r²SCANh gives olivine LiMnO₄P a calculated bandgap of 4.85 eV.